Computed values

* BeTh4Zr2Cl12 [P-1], neutral Cl vacancy, Cl-rich: r2SCAN+rVV10 formation energy 4.65 eV
* Hf2TaGaC2 [P-3m1]: r2SCAN meta-GGA G 118 GPa, elastic modulus (E) 291 GPa